First-principles data

formula  symmetry  functional  result
Ag8Se  I4/mmm  r²SCAN  Ag-4d N(EF) per eV per Ag atom 0.036; Se-4p N(EF) per eV per Se atom 0.39
LiPd4P2  Cmmm  r²SCAN  Pd-4d N(EF) per eV per Pd atom 0.28; P-3p N(EF) per eV per P atom 0.38
Ba-Mg-Sn compound BaMg4Sn2  P42/mnm, #136  r²SCAN  Ba-5d N(EF) per eV per Ba atom 0.73; Sn-5s N(EF) per eV per Sn atom 0.030; Sn-5p N(EF) per eV per Sn atom 0.34
AlW4S8 (aluminum tungsten sulfide)  F-43m, #216  r²SCAN  Al-3p N(EF) per eV per Al atom 0.041; W-5d N(EF) per eV per W atom 1.56; S-3p N(EF) per eV per S atom 0.15
Sc-Mg-Al compound Sc2Mg3Al2  Cmmm, #65  r²SCAN  Sc-3d N(EF) per eV per Sc atom 0.85; Al-3p N(EF) per eV per Al atom 0.19
Ca19In8N7  Fm-3m  r²SCAN  Ca-3d N(EF) per eV per Ca atom 0.14; In-5s N(EF) per eV per In atom 0.00; In-5p N(EF) per eV per In atom 0.26; N-2p N(EF) per eV per N atom 0.025
Al8Si (aluminum silicide)  I4/mmm, #139  r²SCAN  Al-3p N(EF) per eV per Al atom 0.24; Si-3p N(EF) per eV per Si atom 0.31
Ba3Cu2Zn2Sb4 (barium copper zinc antimonide)  P-3m1, #164  r2SCAN+rVV10  Ba-5d N(EF) per eV per Ba atom 0.012; Cu-3d N(EF) per eV per Cu atom 0.014; Zn-3d N(EF) per eV per Zn atom 0.001; Sb-5s N(EF) per eV per Sb atom 0.004; Sb-5p N(EF) per eV per Sb atom 0.031
Pu2RuPt3Si4 (plutonium ruthenium platinum silicide)  P-4m2, #115  r²SCAN  Pu-6d N(EF) per eV per Pu atom 0.37; Pu-5f N(EF) per eV per Pu atom 1.67; Ru-4d N(EF) per eV per Ru atom 0.36; Pt-5d N(EF) per eV per Pt atom 0.12; Si-3p N(EF) per eV per Si atom 0.18
EuAl2Si2 (europium aluminum silicide)  P-3m1, #164  r²SCAN  Eu-5d N(EF) per eV per Eu atom 0.20; Eu-4f N(EF) per eV per Eu atom 0.98; Al-3p N(EF) per eV per Al atom 0.063; Si-3p N(EF) per eV per Si atom 0.11
Sc-Al compound Sc5Al  Cmmm, #65  r²SCAN  Sc-3d N(EF) per eV per Sc atom 0.56; Al-3p N(EF) per eV per Al atom 0.15
NdCo2B2 (neodymium cobalt boride)  I4/mmm, #139  r²SCAN  Nd-5d N(EF) per eV per Nd atom 0.55; Co-3d N(EF) per eV per Co atom 0.41; B-2p N(EF) per eV per B atom 0.16
Pt2As  C2/m  r²SCAN  Pt-5d N(EF) per eV per Pt atom 0.22; As-4s N(EF) per eV per As atom 0.046; As-4p N(EF) per eV per As atom 0.29
Sr-Rh-Zn compound SrRh2Zn2  I4/mmm, #139  r²SCAN  Sr-4d N(EF) per eV per Sr atom 0.31; Rh-4d N(EF) per eV per Rh atom 0.76; Zn-3d N(EF) per eV per Zn atom 0.023
ScPdAs  P-62m  r²SCAN  Sc-3d N(EF) per eV per Sc atom 0.28; Pd-4d N(EF) per eV per Pd atom 0.043; As-4s N(EF) per eV per As atom 0.003; As-4p N(EF) per eV per As atom 0.050
Ca-La-Ir compound Ca2LaIr9  R-3m, #166  r²SCAN  Ca-3d N(EF) per eV per Ca atom 0.15; La-5d N(EF) per eV per La atom 0.31; La-4f N(EF) per eV per La atom 0.081; Ir-5d N(EF) per eV per Ir atom 1.09